{"formula": "tetragonal TiSrO3", "sg": "I4/mcm", "case": "gold substituting for titanium (Au_{Ti}), charge -3, atom: Ti with 6 O at 1.75 to 2.10 Å, 4.6 Å from the defect", "xc": "PBEsol ΔSCF on r2SCAN geometries", "remark": "such values missed their lab check, which had only other elements; less sure, as charge may have moved towards the hole", "Ti 2p BE shift vs. pristine crystal [eV]": -0.48}